MgZnSn<sub>2</sub>Se<sub>4</sub> [Pm, no. 6], 1 + 1 superlattice by SevenNet-l3i5 (machine-learned potential) -> bulk modulus 22 GPa
RhSi [Pnma] by RPBE (remark: doubtful: it includes the strain energy of another functional's geometry) -> energy of formation -0.74 eV per atom [lab value: RhSi (P213): formation enthalpy -122.17 kJ/mol]
Y<sub>2</sub>MnNiO<sub>6</sub> [P-6m2, no. 187], 1 + 1 superlattice by DFT (LDA) -> energy of formation -2.68 eV per atom
Zr<sub>2</sub>N [P4<sub>2</sub>/mnm, no. 136] by DFT (LDA) (remark: doubtful: it includes the strain energy of another functional's geometry) -> energy of formation -1.54 eV per atom
BiSbSe2Te, sheet, two layers, parallel, Se over Bi by PBEsol+D3(BJ) -> electron affinity 4.58 eV
GeC, two-dimensional (2D) nanosheet by DFT (LDA) -> theoretical smallest direct gap 1.957 eV
ScInAlN<sub>3</sub> [I4mm, no. 107] by DFT-PBE (remark: doubtful: it includes the strain energy of another functional's geometry) -> energy of formation -0.78 eV per atom
GeSSe, two-dimensional (2D) nanosheet, two layers, turned 180°, S over Ge by PBE+D3(BJ) -> lattice constant a 3.504 Å, mean distance to the nearest neighbour 2.480 Å, height between the outermost atoms 8.746 Å, spacing of the two layers' centres 5.829 Å
GaAlO<sub>3</sub> [Cm, no. 8] by DFT-PBEsol -> hole mass (harmonic mean over directions) 3.760 m_e
ThZn<sub>2</sub> [P6/mmm, no. 191] by DFT-r2SCAN -> theoretical band gap 0.00 eV
GaS, two-dimensional (2D) nanosheet, two layers, parallel, S over Ga by PBE+D3(BJ) -> ionization potential 5.99 eV
Cd<sub>4</sub>S<sub>2</sub>TeSe [Pm, no. 6], 1 + 1 superlattice by DFT-PBE (remark: doubtful: it includes the strain energy of another functional's geometry) -> energy of formation -0.55 eV per atom
FeCo<sub>2</sub>BSn [P4/mmm, no. 123] by DFT (LDA) -> density of states within about 0.4 eV of the Fermi level 0.852 states/eV per atom, spin polarisation near the Fermi level -11.74 %, largest spin moment on one atom 0.219 μB
MoTe<sub>2</sub>, two-dimensional (2D) nanosheet, two layers, turned 180°, Te over Mo by DFT-HSE06 -> ionization potential 5.17 eV
MnNi3Al2Zn2 [P4mm], 2 + 2 superlattice by WC -> theoretical band gap 0.00 eV
hexagonal Ni<sub>3</sub>N by DFT-PBEsol -> density of states within about 0.4 eV of the Fermi level 0.621 states/eV per atom
AlGaAsP [Pmm2, no. 25], 2 + 2 superlattice by PBE+D3 -> hole mass (harmonic mean over directions) 0.212 m_e
ZnIn<sub>2</sub>S<sub>4</sub>, two-dimensional (2D) nanosheet, two layers, parallel, S over S by PBE+D3(BJ) (remark: doubtful) -> work function 6.76 eV
Ga4P3As [Amm2] by mBJ (remark: doubtful) -> mean electron mass 0.21 electron masses
AlGaP<sub>2</sub> [P-4m2, no. 115], 2 + 2 superlattice by PBEsol+D3(BJ) -> hole mass (harmonic mean over directions) 0.277 m_e
Ga4P3N [Amm2] by PBE+D3(BJ) (remark: doubtful: it includes the strain energy of another functional's geometry) -> energy of formation -0.29 eV per atom
Ga<sub>2</sub>Al<sub>2</sub>AsP<sub>2</sub>Sb [Pm, no. 6] by PBE+D3(BJ) (remark: doubtful: it includes the strain energy of another functional's geometry) -> energy of formation -0.30 eV per atom
Sc2Ag4MgAl [P4/mmm], 1 + 1 superlattice by PET-OMAD-S (machine-learned potential) -> shear modulus (Hill average) 30.37 GPa, Young's modulus (Hill average) 81.57 GPa, Poisson's ratio (Hill average) 0.343, longitudinal speed of sound in a polycrystal 4.361 km/s, transverse speed of sound in a polycrystal 2.132 km/s, elastic Debye temperature 273.1 K
PtTe<sub>2</sub>, two-dimensional (2D) nanosheet by DFT-r2SCAN (remark: doubtful: it includes the strain energy of another functional's geometry) -> energy of formation -0.41 eV per atom